We ran HSE06 on LuCoSi (space group P4/nmm) (remark: without LO-TO splitting) and found that its top zone-centre optical mode is 378 1/cm.
When cubic Cu₂As (space group Fm3̄m, No. 225) is calculated with PBEsol (remark: without LO-TO splitting), the top zone-centre optical mode is 210 1/cm.
We ran SevenNet-l3i5 (machine-learned potential) on tetragonal Ag₂MgSiTe₄ (space group I4̄2m, No. 121) (remark: without LO-TO splitting) and found that its top zone-centre optical mode is 329 1/cm.
When tetragonal Pb₂Hg₂ZnS₅ (space group I4̄m2, No. 119) is calculated with r2SCAN (remark: without LO-TO splitting), the top zone-centre optical mode is 275 1/cm.